α-Sb2Te3, O(Te) center, Wyckoff position 6c, coordinated by 3 Sb at an average distance of 3.00 Å by r2SCAN+rVV10 => Bader charge of the O atom (defect charge 0) -1.22 e
underdense amorphous InGaZnO4 of density 5.53 g/cm³, Ga atom (with a share of the trapped electrons; neighbours O at 1.84, 1.84, 1.86 and 1.89 Å; nearest metal Ga at 2.70 Å; 2.25 Å from the defect) at an O vacancy (charge 0; the missing O was bonded to 1 In, 1 Ga and 2 Zn; nearest metals In at 1.9 Å, Zn at 2.0 Å, Zn at 2.2 Å, Ga at 2.3 Å and Zn at 3.6 Å) by HSE06 on r2SCAN geometries (remark: such values missed their lab check; a learned potential made the glass; the sign means little, as η is near 1) => quadrupole coupling C_Q of ⁷¹Ga 17.9 MHz, field-gradient asymmetry η 0.91